Calculated properties

crystal & space group & system & theory & remark & formation energy [eV] \\
\hline
YAlSi & Cmcm & neutral aluminum-on-yttrium antisite, 36-atom supercell, referenced to the pure elements & PBEsol & - & 3.05 \\
Fe2Co21B6 & Fm-3m & neutral vacant boron site, 29-atom supercell, referenced to the pure elements & SevenNet-0 (machine-learned potential) & - & 1.59 \\
ordered Cd0.75Zn0.25S & P-43m & neutral vacant zinc site, 32-atom supercell, referenced to the pure elements & r²SCAN & - & 4.82 \\
ordered In0.5Al0.5As & Ima2 & neutral aluminum-on-indium antisite (site 1 of 2), 32-atom supercell, referenced to the pure elements & PBE+D3(BJ) & doubtful: it includes the strain energy of another functional's geometry & -0.36 \\
ordered Ga1.5Al0.5O3 & Cm & neutral gallium-on-aluminum antisite, 40-atom supercell, referenced to the pure elements & PBEsol & - & 2.87 \\
InGa3Se2S2 & P3m1 & neutral S vacancy (next to 3 In), 32-atom cell, from the pure elements & MACE-MPA-0 (machine-learned potential) & doubtful: it includes the strain energy of another functional's geometry & 1.81 \\
ilmenite LiNbO3 & - & neutral interstitial niobium, 40-atom supercell, referenced to the pure elements & PBE & - & 2.12 \\
TaSiC2 & P3m1 & neutral interstitial tantalum, 36-atom supercell, referenced to the pure elements & PBE & - & 4.90 \\
Sn3PtSe8 & P2/m & neutral interstitial platinum, 24-atom supercell, referenced to the pure elements & PBE+D3(BJ) & - & 0.90 \\
AuCu3-type LaSn3 & - & neutral vacant lanthanum site, La-rich environment, 32 atoms per supercell & PBE & doubtful: it includes the strain energy of another functional's geometry & 1.81 \\
baddeleyite-type HfO2 & - & neutral vacant oxygen site (4-fold site), O-rich environment, 24 atoms per supercell & PBE & - & 6.34 \\
Zr3SiO8 & Cmmm & neutral vacant oxygen site (next to 3 Zr), 24-atom supercell, referenced to the pure elements & r²SCAN & - & 6.73 \\
cubic Rb2SnBr6 & - & neutral vacant tin site, 36-atom supercell, referenced to the pure elements & PET-OMat-S (machine-learned potential) & doubtful: the cell's symmetry or starting geometry may have kept it from a lower structure & 7.24 \\
MgZnO2 & Amm2 & neutral H interstitial, under -0.5% of biaxial strain in the (10-10) plane, 32-atom cell, from the pure elements & MACE-MPA-0 (machine-learned potential) & - & 1.44 \\
SnGe7Si4 & P3m1 & neutral Si vacancy (site 4 of 4), 36-atom cell, from the pure elements & PBEsol & - & 2.22 \\
ordered CdS0.8Se0.2 & R3m & neutral oxygen in an interstitial position, 30-atom supercell, referenced to the pure elements & RPBE & doubtful: it includes the strain energy of another functional's geometry & 0.54 \\